{"formula": "NbP2", "sg": "C2/m", "case": "+2% equibiaxial strain in (001)", "xc": "r2SCAN", "first-shell P bond distance (max.) [Å]": 2.989, "εzz (z normal to the (001) plane) [%]": -1.495}
{"formula": "ZnP2", "sg": "Pna2_1", "case": "under 5 GPa", "xc": "HSE06", "first-shell P bond distance (max.) [Å]": 2.358, "relative change in volume ΔV/V0 [%]": -5.757}
{"formula": "In3GaP3Sb", "sg": "Cm", "case": "+1.5% uniaxial strain along [010]", "xc": "r2SCAN", "first-shell P bond distance (max.) [Å]": 2.642, "average transverse strain [%]": -0.421}
{"formula": "Ca5Ga2P4", "sg": "Cmce", "case": "at 4 GPa", "xc": "r2SCAN", "first-shell P bond distance (max.) [Å]": 2.793, "relative change in volume ΔV/V0 [%]": -8.972}